formula; space group; theory; remark; highest-frequency Γ mode without LO–TO splitting [cm^-1]
BiTiO3; R3m; MACE-MPA-0 (machine-learned potential); without LO-TO splitting; 454